Simulation summary

compound; space group; functional; remark; energy relative to the composition-weighted average of Pb2SSe and Sn2SSe in their C2/m forms [meV atom⁻¹]
Sn3PbS2Se2; C2/m, monoclinic; HSE06; doubtful: it includes the strain energy of another functional's geometry; 7.179
SnPb3S2Se2; Cm, monoclinic; r²SCAN; -; 2.271